Cu4YLu5 (P4/m, No. 83)
functional: r2SCAN
ΔHf: -0.16 eV per atom

Rh2CuH2 (I4/mmm)
functional: r2SCAN
ΔHf: 0.04 eV per atom

K4Hf3Se14 (C2/c)
functional: r2SCAN+rVV10
ΔHf: -1.13 eV per atom

samarium oxyiodide (SmOI) (P4/nmm, No. 129)
functional: r2SCAN+rVV10
ΔHf: -3.03 eV per atom